First-principles data

MgCd₃Se₄(210) surface [P4̄3m]; r²SCAN; E_surf 0.49 J m-2
Ta₃C [C2/m]; r²SCAN; magnetic moment 0.00 μ_B/atom
MnGa₁₅Bi₈P₈ [C2]; r²SCAN+rVV10; compression modulus 62 GPa
Sr₅Ge₃(001) surface [I4/mcm]; r²SCAN+rVV10; work function Φ 3.64 eV
Sc₂S₃ [Fddd], Mg-for-Sc substitution; the study of a defect (r²SCAN, along one configuration coordinate); full width at half-maximum (FWHM) of the defect-related PL band at room temperature 0.42 eV; HR factor of the defect 17.5
Hf₂CAs(101̄0) surface [P6₃/mmc]; r²SCAN; E_surf 1.52 J m-2
MgCdZn2S4 [I-42m], (102) surface; r²SCAN; E_surf 0.54 J m-2
Sc₂Zr₃N₄ [P3̄m1]; GGA-PBEsol; ρ 6.03 g/cc; decomposition energy (negative if stable) 40 meV/atom; electronic DOS g(E_F) 0.35 per eV per atom